Simulation summary

LaYRe4Si2C2 (Amm2, #38)
functional: PW91
remark: doubtful: it includes the strain energy of another functional's geometry
ΔH_mix relative to YRe2SiC (Cmcm) and LaRe2SiC (Cmcm): 0.629 meV per atom